Computed values

## C-type yttrium oxide, ruthenium-for-yttrium substitution, 8a site, CN = 6 (O), d<sub>avg</sub> = 2.28 Å
DFT-r2SCAN results
remark: the spin is unsure
local moment on the Ru atom (charge 0, in its PAW sphere): 0.88 μB
local moment on the Ru atom (charge -3, in its PAW sphere): 1.94 μB
local moment on the Ru atom (charge -4, in its PAW sphere): 1.10 μB

## hexagonal La2O3 in P-3m1, interstitial Ru
DFT-r2SCAN results
remark: the spin is unsure; a lower state may be missing
local moment on the Ru atom (charge +6, in its PAW sphere): 1.08 μB
local moment on the Ru atom (charge +5, in its PAW sphere): 1.96 μB
local moment on the Ru atom (charge +3, in its PAW sphere): 0.85 μB
local moment on the Ru atom (charge +1, in its PAW sphere): 0.85 μB

## B-tantalum pentoxide, ruthenium in an interstitial position
DFT-r2SCAN results
remark: the spin is unsure; a lower state may be missing
local moment on the Ru atom (charge +6, in its PAW sphere): 1.39 μB
local moment on the Ru atom (charge +5, in its PAW sphere): 2.01 μB
local moment on the Ru atom (charge +4, in its PAW sphere): 1.47 μB
local moment on the Ru atom (charge +3, in its PAW sphere): 0.80 μB

## h-boron nitride in P6<sub>3</sub>/mmc, ruthenium in an interstitial position
r²SCAN+rVV10 results
remark: the spin is unsure; a lower state may be missing
local moment on the Ru atom (charge 0, in its PAW sphere): 1.72 μB
local moment on the Ru atom (charge -1, in its PAW sphere): 0.87 μB

## ZnTe in F-43m, Ru on Zn's site
r²SCAN+rVV10 results
remark: the spin is unsure
local moment on the Ru atom (charge -1, in its PAW sphere): 2.09 μB

## rhombohedral Pb<sub>2</sub>ZrTiO<sub>6</sub> (PZT 50/50) in R3m, ruthenium in an interstitial position
DFT-r2SCAN results
remark: the spin is unsure; a lower state may be missing; this charge state isn't settled
local moment on the Ru atom (charge +5, in its PAW sphere): 1.95 μB
local moment on the Ru atom (charge +4, in its PAW sphere): 1.45 μB
local moment on the Ru atom (charge +1, in its PAW sphere): 0.59 μB

## wurtzite beryllium oxide in P6<sub>3</sub>mc, ruthenium in an interstitial position
DFT-r2SCAN results
remark: the spin is unsure; a lower state may be missing
local moment on the Ru atom (charge +1, in its PAW sphere): 0.78 μB
local moment on the Ru atom (charge -1, in its PAW sphere): 0.72 μB